{"compound": "Si2H6* dissociating to SiH3SiH2* + H* on Ir(111) at 2.5 Me-amd/nm²", "system": "1.61 nm² cell, Me-amd: N,N'-dimethylacetamidinate", "method": "r2SCAN+rVV10//rev-vdW-DF2", "remark": "the same calculation in rev-vdW-DF2 missed its lab check on clean surfaces' barriers; the saddle is mainly another motion than the bond's breaking; further bonds break past the saddle", "energy of the transition state relative to the gas-phase reactant [eV]": -0.30}
{"compound": "bond-breaking step Mo(CH2CHCHCH2)3* → Mo(CH2CHCHCH2)2(CH2CHCHCH)* + hydrogen adatom on molybdenum (110) with a preadsorbed NH density of 9.1 nm⁻²", "system": "supercell area of 1.75 nm²", "method": "rev-vdW-DF2", "remark": "this method missed its lab check on clean surfaces' barriers; the layer has a lower arrangement that the search missed; the barrier may be too low, as DFT didn't follow the whole path; any barrier to entering the layer is left out", "energy of the transition state relative to the gas-phase reactant [eV]": -0.46}
{"compound": "bond-breaking step CH3CH2I* → CH3CHI* + hydrogen adatom on ruthenium (0001) with a preadsorbed CO density of 9.8 nm⁻²", "system": "supercell area of 1.02 nm²", "method": "r2SCAN+rVV10//rev-vdW-DF2", "remark": "the same calculation in rev-vdW-DF2 missed its lab check on clean surfaces' barriers; any barrier to entering the layer is left out; further bonds break past the saddle", "energy of the transition state relative to the gas-phase reactant [eV]": -0.39}
{"compound": "reaction Rh(hfac)(CO)2* → Rh(CO)2* + hfac* on Rh(111) precovered with 11.4 Al per nm²", "system": "1.57 nm² cell, hfac: hexafluoroacetylacetonate", "method": "RPBE//rev-vdW-DF2", "remark": "the layer has a lower arrangement that the search missed; the surface itself rearranges; the search may have missed a lower arrangement of the layer", "energy of the transition state relative to the gas-phase reactant [eV]": -2.87}